DFT results

compound	symmetry	case	functional	remark	result	expt.
(110)-oriented tetragonal MgIrH₂ surface	#123	-	DFT (PBEsol)	perhaps lowered by a distortion	surface formation energy 1.18 J m⁻²	-
fcc Cu	-	-	fully quasi-harmonic phonons in HSE06 (with r²SCAN's k-mesh correction)	-	average linear thermal expansion coefficient at 300 K (HSE06, full QHA) 20.2 ×10⁻⁶ K⁻¹	linear thermal expansion coefficient 17 10⁻⁶/K (cubic, 298 K)
rock-salt LaP	Fm-3m	-	r²SCAN+rVV10	-	mass density 5.09 g cm⁻³; E_hull (compound itself excluded from the hull) -237 meV/atom; cohesive energy (E_coh) 5.71 eV per atom	density 5.22 g/cm³, cohesive energy 1050 kJ/mol (heats of formation)
Mg4NiO5	I4/mmm	temperature: 300	r²SCAN+U	without scattering by spins	largest principal value of the r2SCAN+U BTE lattice thermal conductivity tensor at 300 K 34.61 W/m-K; average κL at 300 K without isotope scattering (r2SCAN+U, phonon BTE) 33.09 W/m-K; BTE-calculated LTC along the a axis at 300 K using r2SCAN+U 34.61 W/m-K; r2SCAN+U phonon thermal conductivity in the b direction at 300 K from the Boltzmann transport equation 34.61 W/m-K; c-axis lattice thermal conductivity at 300 K from the Boltzmann transport equation with r2SCAN+U 23.79 W/m-K	-
orthorhombic HgAlAsTe	#25	-	r²SCANh	-	calculated energy band gap 1.10 eV	-
cubic CaCdSi	#216	-	r²SCAN+rVV10	-	formation enthalpy -0.36 eV per atom	-
cubic LiPtIn₂	#225	-	r²SCAN+rVV10	-	total magnetic moment per atom 0.00 μB/atom	-
monoclinic AcGaN₂	#14	-	r2SCAN meta-GGA	-	formation enthalpy -0.98 eV per atom	-
tetragonal Ru₄Si₃	#139	-	r2SCAN meta-GGA	-	average volume per atom 12.6 Å³/atom	-
monoclinic CsAsS	#12	-	HSE06+D3	-	total magnetic moment per atom 0.00 μB/atom	-
tetragonal CaSn₄Te₅	#139	-	r²SCAN+rVV10	-	mass density 6.00 g cm⁻³; E_hull (compound itself excluded from the hull) 10 meV/atom; cohesive energy (E_coh) 3.46 eV per atom	-
CoNiPt	Ama2	(010) surface	r2SCAN meta-GGA	-	work function φ 5.02 eV	-